Calculated properties

tetragonal FeCo₄Al₅ [P4/mmm] | r2SCAN | plasma energy ħω_p 3.38 eV | rms band velocity at the Fermi level 5.07 ×10⁵ m/s | electrical resistivity times electron MFP 22.9 ×10⁻¹⁶ Ω m² | lowest free-carrier plasma energy 3.25 eV | ħω_p (max) 3.44 eV | resistivity–mean free path product along the best axis 21.8 ×10⁻¹⁶ Ω m²
hexagonal YScRh [P-62m] | r2SCAN | plasma energy ħω_p 2.72 eV | rms band velocity at the Fermi level 2.21 ×10⁵ m/s | electrical resistivity times electron MFP 16.0 ×10⁻¹⁶ Ω m² | lowest free-carrier plasma energy 2.28 eV | ħω_p (max) 3.42 eV | resistivity–mean free path product along the best axis 10.3 ×10⁻¹⁶ Ω m²
tetragonal ZrTaRu₂ [P4/mmm] | r2SCAN | plasma energy ħω_p 5.21 eV | rms band velocity at the Fermi level 4.78 ×10⁵ m/s | electrical resistivity times electron MFP 9.64 ×10⁻¹⁶ Ω m² | lowest free-carrier plasma energy 5.15 eV | ħω_p (max) 5.34 eV | resistivity–mean free path product along the best axis 9.62 ×10⁻¹⁶ Ω m²
orthorhombic Zr₃GeN [Cmcm] | r2SCAN | plasma energy ħω_p 3.20 eV | rms band velocity at the Fermi level 3.89 ×10⁵ m/s | electrical resistivity times electron MFP 20.2 ×10⁻¹⁶ Ω m² | lowest free-carrier plasma energy 2.15 eV | ħω_p (max) 4.39 eV | resistivity–mean free path product along the best axis 11.4 ×10⁻¹⁶ Ω m²
tetragonal Sc₂MgMnC [P4/mmm] | r2SCAN | plasma energy ħω_p 2.60 eV | rms band velocity at the Fermi level 2.75 ×10⁵ m/s | electrical resistivity times electron MFP 23.2 ×10⁻¹⁶ Ω m² | lowest free-carrier plasma energy 2.51 eV | ħω_p (max) 2.77 eV | resistivity–mean free path product along the best axis 19.3 ×10⁻¹⁶ Ω m²
monoclinic V₂NiSi₂ [C2/m] | r2SCAN | plasma energy ħω_p 1.20 eV | rms band velocity at the Fermi level 1.66 ×10⁵ m/s | electrical resistivity times electron MFP 60.7 ×10⁻¹⁶ Ω m² | lowest free-carrier plasma energy 0.94 eV | ħω_p (max) 1.55 eV | resistivity–mean free path product along the best axis 38.9 ×10⁻¹⁶ Ω m²
tetragonal TbAu₂Al₂ [P4/nmm] | r2SCAN | plasma energy ħω_p 5.53 eV | rms band velocity at the Fermi level 7.46 ×10⁵ m/s | electrical resistivity times electron MFP 12.6 ×10⁻¹⁶ Ω m² | lowest free-carrier plasma energy 4.60 eV | ħω_p (max) 5.94 eV | resistivity–mean free path product along the best axis 10.9 ×10⁻¹⁶ Ω m²
hexagonal SrPd₂Al [P6₃/mmc] | r2SCAN | plasma energy ħω_p 5.56 eV | rms band velocity at the Fermi level 7.68 ×10⁵ m/s | electrical resistivity times electron MFP 12.9 ×10⁻¹⁶ Ω m² | lowest free-carrier plasma energy 3.39 eV | ħω_p (max) 6.37 eV | resistivity–mean free path product along the best axis 10.2 ×10⁻¹⁶ Ω m²
monoclinic La₅YN₄ [C2/m] | r2SCAN | plasma energy ħω_p 2.20 eV | rms band velocity at the Fermi level 3.06 ×10⁵ m/s | electrical resistivity times electron MFP 33.7 ×10⁻¹⁶ Ω m² | lowest free-carrier plasma energy 1.90 eV | ħω_p (max) 2.59 eV | resistivity–mean free path product along the best axis 25.0 ×10⁻¹⁶ Ω m²
tetragonal Ti₄MoSe₄ [I4/m] | r2SCAN | plasma energy ħω_p 2.39 eV | rms band velocity at the Fermi level 2.99 ×10⁵ m/s | electrical resistivity times electron MFP 26.9 ×10⁻¹⁶ Ω m² | lowest free-carrier plasma energy 2.31 eV | ħω_p (max) 2.55 eV | resistivity–mean free path product along the best axis 22.7 ×10⁻¹⁶ Ω m²
hexagonal Zr₄GaC₂As [P-6m2] | r2SCAN | plasma energy ħω_p 3.99 eV | rms band velocity at the Fermi level 4.88 ×10⁵ m/s | electrical resistivity times electron MFP 15.7 ×10⁻¹⁶ Ω m² | lowest free-carrier plasma energy 2.07 eV | ħω_p (max) 4.66 eV | resistivity–mean free path product along the best axis 11.5 ×10⁻¹⁶ Ω m²
orthorhombic V₃CrRu₄ [Pmmm] | r2SCAN | plasma energy ħω_p 4.44 eV | rms band velocity at the Fermi level 3.45 ×10⁵ m/s | electrical resistivity times electron MFP 9.74 ×10⁻¹⁶ Ω m² | lowest free-carrier plasma energy 4.16 eV | ħω_p (max) 4.69 eV | resistivity–mean free path product along the best axis 8.62 ×10⁻¹⁶ Ω m²